First-principles data

HSE06 on r²SCAN geometries run on a-InGaZnO4 (cooling rate 270 K/ps), Ga atom (bonded to 5 O; 3.64 Å from the defect) at interstitial H (charge +1; as a hydroxyl; nearest metals Ga at 2.3 Å, Ga at 2.5 Å, In at 3.2 Å, Ga at 3.4 Å and In at 3.5 Å) (remark: such values missed their lab check; a learned potential made the glass; includes a lasting rearrangement of the glass) finished: quadrupole coupling C_Q of ⁷¹Ga = 9.7 MHz